Compound & Symmetry & Theory & Bulk modulus [GPa] \\
\hline
Co₅Zr & Cmmm, No. 65 & MACE-MPA-0 (machine-learned potential) & 184 \\